Calculated properties

When the α-zirconium (10$\bar{1}$2) surface (P6$_{3}$/mmc) is calculated with r2SCAN+rVV10, the surface energy is 2.03 J/m². Experiment gives Zr (α (hcp), P63/mmc) a mean surface energy of 1.9 J/m².
We ran r2SCAN on the Y$_{6}$Bi$_{17}$CrO$_{36}$ (010) surface (P1) and found that its surface energy is 0.48 J/m².